Computed values

Fe2 Mn3 O24 P6 Ti1 (space group P1, no. 1) by HSE06 => highest Fe on-site moment magnitude within atom-centered spheres 3.47 μ_B, highest Mn on-site moment magnitude within atom-centered spheres 3.31 μ_B
Ba3 Nb1 O9 Ti2 (space group P-3m1, no. 164) by HSE06 => highest Ti on-site moment magnitude within atom-centered spheres 0.26 μ_B, highest Nb on-site moment magnitude within atom-centered spheres 0.14 μ_B
AcVAsO6 (space group P312) by HSE06 => highest V on-site moment magnitude within atom-centered spheres 0.80 μ_B
F8 K1 Li2 Pb1 (space group P-1, no. 2) by HSE06 => highest F on-site moment magnitude within atom-centered spheres 0.48 μ_B
Co1 La2 O6 Zn1 (space group R-3, no. 148) by HSE06 => highest Co on-site moment magnitude within atom-centered spheres 1.05 μ_B
F12 Pb1 Rb6 (space group R-3, no. 148) by HSE06 => highest F on-site moment magnitude within atom-centered spheres 0.34 μ_B
Cr2 Ge4 Mg1 O12 (space group C2, no. 5) by HSE06 => highest Cr on-site moment magnitude within atom-centered spheres 2.44 μ_B
Cl2 Co1 H2 Mg1 O2 (space group P3m1, no. 156) by HSE06 => highest Co on-site moment magnitude within atom-centered spheres 2.62 μ_B
Cl6 In2 Mn1 V1 (space group P-1, no. 2) by HSE06 => highest Mn on-site moment magnitude within atom-centered spheres 4.49 μ_B, highest V on-site moment magnitude within atom-centered spheres 2.54 μ_B
Cu3 F7 Zn1 (space group R3m, no. 160) by HSE06 => highest Cu on-site moment magnitude within atom-centered spheres 0.58 μ_B
Cr3 In2 O8 (space group C2/m, no. 12) by HSE06 => highest Cr on-site moment magnitude within atom-centered spheres 2.44 μ_B, highest O on-site moment magnitude within atom-centered spheres 0.12 μ_B
CsNaMnCl6 (space group P312) by HSE06 => highest Mn on-site moment magnitude within atom-centered spheres 3.17 μ_B
F5 Fe3 O1 (space group P21, no. 4) by HSE06 => highest Fe on-site moment magnitude within atom-centered spheres 3.85 μ_B, highest O on-site moment magnitude within atom-centered spheres 0.18 μ_B
AcAg2HgF8 (space group P-1) by HSE06 => highest Ag on-site moment magnitude within atom-centered spheres 0.34 μ_B
YbNiO3 (space group P21/c) by HSE06 => highest Ni on-site moment magnitude within atom-centered spheres 1.55 μ_B, highest Yb on-site moment magnitude within atom-centered spheres 0.98 μ_B
O16 P4 V3 (space group P21/c, no. 14) by HSE06 => highest V on-site moment magnitude within atom-centered spheres 0.80 μ_B
Cs1 F6 Sr1 Ti1 (space group Imma, no. 74) by HSE06 => highest Ti on-site moment magnitude within atom-centered spheres 0.71 μ_B
NASICON-type MnTi4(PO4)6 by HSE06 => highest Mn on-site moment magnitude within atom-centered spheres 4.38 μ_B
Ir1 Nd3 O7 (space group P21/c, no. 14) by HSE06 (remark: 4f moments left out) => highest Ir on-site moment magnitude within atom-centered spheres 0.87 μ_B, highest O on-site moment magnitude within atom-centered spheres 0.25 μ_B
TlGeVI6 (space group P312) by HSE06 => highest V on-site moment magnitude within atom-centered spheres 2.52 μ_B, highest Ge on-site moment magnitude within atom-centered spheres 0.12 μ_B
Cl6 Cu2 Mn1 (space group P21/c, no. 14) by HSE06 => highest Mn on-site moment magnitude within atom-centered spheres 4.43 μ_B, highest Cu on-site moment magnitude within atom-centered spheres 0.66 μ_B, highest Cl on-site moment magnitude within atom-centered spheres 0.10 μ_B
Br6 Na1 Rb1 U1 (space group P-31c, no. 163) by HSE06 => highest U on-site moment magnitude within atom-centered spheres 1.94 μ_B
Ag1 As2 F12 (space group P-1, no. 2) by HSE06 => highest Ag on-site moment magnitude within atom-centered spheres 0.67 μ_B
Li2NiMn2O6 (space group Cmce) by HSE06 => highest Mn on-site moment magnitude within atom-centered spheres 2.64 μ_B, highest Ni on-site moment magnitude within atom-centered spheres 1.67 μ_B